First-principles data

- rhombohedral GaZnPS (R3m, no. 160): derived from a search for surface states (r2SCAN) bulk bandgap retention at the surface with a semilocal functional 92 %
- monoclinic TaSb3O7 (P2_1, no. 4): derived from a search for surface states (r2SCAN) bulk bandgap retention at the surface with a semilocal functional 100 %